Calculated properties

[transition-state theory on HSE06-D3(BJ)//r2SCAN+rVV10 with a ωB97M-V cluster correction] H/Ge(111) at a coverage of one H on every top-layer Ge atom, etch step (*Ge)SiH2Cl + HF(g) → *GeH + SiH2ClF(g) (HF breaking the last Si-Ge back bond), cell area 1.25 nm² (remark: r2SCAN+rVV10 missed its lab check on barriers): log10(r/s⁻¹) for barrier crossing per vacant site from the gas at 1 Torr and 25 °C = -21.2, log10(r/s⁻¹) for barrier crossing per vacant site from the gas at 1 Torr and 250 °C = -11.0, log10(r/s⁻¹) for barrier crossing per vacant site from the gas at 1 Torr and 600 °C = -5.4, log10 of the rate constant in s⁻¹ for reaction from the adsorbed state at 25 °C = -15.0, log10 of the rate constant in s⁻¹ for reaction from the adsorbed state at 250 °C = -3.6
[transition-state theory on HSE06-D3(BJ)//r2SCAN+rVV10 with a ωB97M-V cluster correction] β-Si3N4(0001) functionalized with 6.0 NH2 and 6.0 NH per square nanometer, reaction N-AlMe(NH2)* + NH3 → N-Al(NH2)2* + CH4 (co-reactant's ligand exchange; following N-H* + AlMe3 → N-AlMe2* + CH4 and then N-AlMe2* + NH3 → N-AlMe(NH2)* + CH4; the grafted Al is bonded to one N and two NH2 of the surface), cell area 1.50 nm² (remark: r2SCAN+rVV10 missed its lab check on barriers): log10(r/s⁻¹) per free site from the gas at 1 Torr and 100 °C = -15.6, log10(r/s⁻¹) per free site from the gas at 1 Torr and 200 °C = -11.7, log10(r/s⁻¹) per free site from the gas at 1 Torr and 300 °C = -9.1, log10(r/s⁻¹) per free site from the gas at 1 Torr and 400 °C = -7.3, log10 of the rate constant (s⁻¹) for reaction from the adsorbed state at 100 °C = -11.3, log10 of the rate constant (s⁻¹) for reaction from the adsorbed state at 200 °C = -6.4
[transition-state theory on rev-vdW-DF2//r2SCAN+rVV10] SiO2(101) (α-cristobalite, 4.9 single silanols/nm²), reaction O-SiH2Me* + NH3 → O-SiHMe(NH2)* + H2 (co-reactant's ligand exchange; following O-H* + SiH3Me → O-SiH2Me* + H2; the grafted Si is bonded to one O of the surface), cell area 1.63 nm² (remark: r2SCAN+rVV10 missed its lab check on barriers; a higher saddle may lie on the way): log10(r/s⁻¹) per free site from the gas at 1 Torr and 100 °C = -6.8, log10(r/s⁻¹) per free site from the gas at 1 Torr and 200 °C = -5.3, log10(r/s⁻¹) per free site from the gas at 1 Torr and 300 °C = -4.3, log10(r/s⁻¹) per free site from the gas at 1 Torr and 400 °C = -3.6, log10 of the rate constant (s⁻¹) for reaction from the adsorbed state at 100 °C = -5.8, log10 of the rate constant (s⁻¹) for reaction from the adsorbed state at 200 °C = -2.4
[transition-state theory on RPBE//r2SCAN+rVV10] 4H-SiC(0001):H (1 H per top Si), etch step (*C)3Si• + CHF3(g) → (*C)3SiF + CHF2(g) (the dangling bond taking F from CHF3), cell area 0.98 nm² (remark: r2SCAN+rVV10 missed its lab check on barriers; on the hexagonally stacked one of this polytype's two terraces; semilocal DFT tends to lower or remove radicals' barriers): log10(r/s⁻¹) for barrier crossing per vacant site from the gas at 1 Torr and 25 °C = -15.3, log10(r/s⁻¹) for barrier crossing per vacant site from the gas at 1 Torr and 250 °C = -7.5, log10(r/s⁻¹) for barrier crossing per vacant site from the gas at 1 Torr and 600 °C = -3.1
[transition-state theory on HSE06-D3(BJ)//r2SCAN+rVV10] clean GaN(10-10), reaction N2H4(g) → NH2* + NH2* (dissociative adsorption; NH2 goes to the Ga atom and NH2 to the N atom) at two bonded surface atoms (bare Ga and bare N), 1.32 nm² cell (remark: r2SCAN+rVV10 missed its lab check on barriers; its electronic state is in doubt): log10(rate/s⁻¹) per free site from the gas at 1 Torr, 700 °C = -3.1, log10(rate/s⁻¹) per free site from the gas at 1 Torr, 900 °C = -1.8, log10(rate/s⁻¹) per free site from the gas at 1 Torr, 1100 °C = -0.9, log10 of the rate constant in s⁻¹ from the adsorbed state at 700 °C = -1.3, log10 of the rate constant in s⁻¹ from the adsorbed state at 900 °C = 1.7, log10 of the rate constant in s⁻¹ from the adsorbed state at 1100 °C = 3.8
[transition-state theory on HSE06-D3(BJ)//r2SCAN+rVV10] Si(001)-(2×1):H surface, apart from the reacting sites, reaction SiH3Cl(g) → SiH2Cl* + H* (dissociative adsorption) at neighbouring atoms of two dimers in one row (bare Si and bare Si), 2.36 nm² supercell (remark: r2SCAN+rVV10 missed its lab check on barriers; a barrierless path may exist): log10(rate/s⁻¹) per free site from the gas at 1 Torr, 1000 °C = 4.4
[transition-state theory on rev-vdW-DF2//r2SCAN+rVV10] clean GaAs(110) surface under +1.5% in-plane strain, reaction PH3(g) → PH2* + H* (dissociative adsorption; PH2 goes to the Ga atom and H to the As atom) at two bonded surface atoms (bare Ga and bare As), 1.39 nm² supercell (remark: r2SCAN+rVV10 missed its lab check on barriers): log10(rate/s⁻¹) per free site from the gas at 1 Torr, 400 °C = -2.4, log10(rate/s⁻¹) per free site from the gas at 1 Torr, 550 °C = -1.5, log10(rate/s⁻¹) per free site from the gas at 1 Torr, 700 °C = -0.8, log10 of the rate constant in s⁻¹ from the adsorbed state at 400 °C = 3.3, log10 of the rate constant in s⁻¹ from the adsorbed state at 550 °C = 4.9, log10 of the rate constant in s⁻¹ from the adsorbed state at 700 °C = 6.1
[transition-state theory on ωB97M-V//r2SCAN+rVV10] hydroxylated monoclinic HfO2(-111), with 2.3 terminal OH and 2.3 bridging OH per nm², reaction O-Zr(C5H5)(NMe2)2* + H2O → O-Zr(C5H5)(NMe2)(OH)* + HNMe2 (co-reactant's ligand exchange; following O-H* + ZrCp(NMe2)3 → O-Zr(C5H5)(NMe2)2* + HNMe2; the grafted Zr is bonded to two O of the surface), 1.31 nm² cell (remark: r2SCAN+rVV10 missed its lab check on barriers; a higher saddle may lie on the way; the barrier may be largely the molecule's release from another site): log10(rate/s⁻¹) per free site from the gas at 1 Torr, 300 °C = -6.6, log10(rate/s⁻¹) per free site from the gas at 1 Torr, 400 °C = -5.4, log10 of the rate constant in s⁻¹ from the adsorbed state at 100 °C = -16.7, log10 of the rate constant in s⁻¹ from the adsorbed state at 200 °C = -10.5, log10 of the rate constant in s⁻¹ from the adsorbed state at 300 °C = -6.4, log10 of the rate constant in s⁻¹ from the adsorbed state at 400 °C = -3.6